First-principles data

[ωB97M-V//ωB97X-D3(BJ)] the gas-phase dissociation SnCp⁻ (rearranged) → Sn + Cp⁻ (remark: not checked against measurements; an atom's spin-orbit lowering may be too small): dissociation energy D_0 = 1.34 eV
[scalar-relativistic CCSD(T)] isolated neutral Be–Se atom pair, lowest electronic state found, relative to the separate atoms (remark: not checked against measurements): interaction energy ΔE_int at 1.4 Å = 2.199 eV, interaction energy ΔE_int at 1.5 Å = -0.103 eV, interaction energy ΔE_int at 1.6 Å = -1.496 eV
[harmonic transition-state theory on r²SCAN+rVV10//rev-vdW-DF2] the reaction Mo(NH2)Cl* → MoCl* + NH2* on Mo/N-terminated β-Mo2N(001) (remark: the same calculation in rev-vdW-DF2 missed its lab check on barriers; the program warned about an electronic state): log10 k_fwd (s⁻¹) at 200 °C = 1.3, log10 k_fwd (s⁻¹) at 300 °C = 3.5, log10 k_fwd (s⁻¹) at 400 °C = 5.1
[r²SCAN molecular dynamics] trisilicon tetranitride (Si₃N₄), recoiling N atom, β-Si3N4 structure, off the threefold axes, bonded to 3 Si, 182-atom cell at 0 K, kicked about 3° off [-1010], 55° from pointing at a bonded neighbour, on a line that passes 0.5 Å from the N atom 4.1 Å ahead (remark: not checked against measurements; from the kinematics of one head-on collision with a free atom): kinematic threshold energy E_th of incident Xe ions for any lasting lattice damage = 47.1 eV, threshold electron energy for any lasting knock-on damage = 95.7 keV
[r²SCAN+rVV10] single Li atom on a freestanding h-BN sheet, one layer thick, with one B atom removed, where it lands: Li Bader charge = 0.90 e, local magnetic moment on the Li atom from Hirshfeld partitioning = 0.02 μ_B, M_tot = 2 μ_B, shortest lithium–nitrogen distance = 1.95 Å
[optB88-vdW//rev-vdW-DF2] OH adsorbed on Ni/Si-terminated NiSi(111), 1.16 nm² cell (remark: not checked against measurements; the surface itself rearranges): E_f per adsorbate at 12.1 nm⁻² (average, referenced to H₂O(g) and H₂(g)) = -1.07 eV
[PBEsol] wurtzite GaN alloyed with B at 2.08% of the cation sites, stress-free, one quasi-random Ga47BN48 cell, single domain (remark: the same calculation in r2SCAN+rVV10 missed its lab check): piezoelectric coefficient d33 = 2.6 pm/V, piezoelectric coefficient d31 = -1.4 pm/V, piezoelectric coefficient d15 = -3.0 pm/V, d33,f with in-plane substrate clamping, along c = 1.89 pm/V
[r²SCAN] a-In–Ga–Zn–O with cation ratio In:Ga:Zn = 10:1:1, O atom (bonded to 3 In and 1 Zn at 2.08 to 2.52 Å), defect-free, quenched sample 3 (remark: such values missed their lab check; a learned potential made the glass): electric quadrupole coupling constant C_Q of the O-17 nucleus = -2.58 MHz, η (EFG) = 0.32